DFT results

According to EAM (force field), a (100)-oriented surface of Pt3Au2Cu4 (space group C2/m) (d_slab = 12.0 Å) has a specific surface energy of 2.09 J m⁻².

At the DFT (r2SCAN) level, a neutral Mn-site vacancy (V_Mn) in MnIr3Al2 (space group P4/mmm) (simulation box of 24 atoms) shows a D(E) averaged from about 0.4 eV below to about 0.4 eV above E_F of 0.386 states/eV per atom, a degree of spin polarisation around E_F of 18.93 %, a net spin magnetic moment per cell of 3.617 Bohr magnetons and a maximum local spin moment of 3.828 Bohr magnetons.

At the DFT (r2SCAN) level, a (110)-oriented surface of HfIrCoAl (space group F-43m) (d_slab = 6.5 Å) shows a D(E) averaged from about 0.2 eV below to about 0.2 eV above E_F of 0.501 states/eV per atom, a degree of spin polarisation around E_F of -11.00 % and a maximum local spin moment of 1.372 Bohr magnetons.

At the DFT (PBEsol) level, a film with its surfaces parallel to the (100) planes of TiVAl2 (~8 Å thick ({110} of the parent tetragonal lattice), outermost Al replaced by In) shows a net spin moment of 0.01 μB/atom.

At the HSEsol level, a film with its surfaces parallel to the (101) planes of Sr6Sb3O2 (≈15-Å-thick layer with the outermost O substituted by C, indices in the ordered crystal's lattice basis) shows a calculated band-gap energy of 0.00 eV.

According to hybrid DFT (HSE06), a (110)-oriented surface of Ta5Mo (space group P4/mmm) (d_slab = 4.6 Å) has a work function φ of 4.70 eV.

According to rVV10, a sheet of BiGaSnTe (space group R3m) (1 layer) has a cleavage energy of 0.39 J m⁻².

At the DFT (LDA) level, Ca3Ag3AsSb2 (space group P-62m) (remark: doubtful: it includes the strain energy of another functional's geometry) shows a formation energy of -0.73 eV/atom.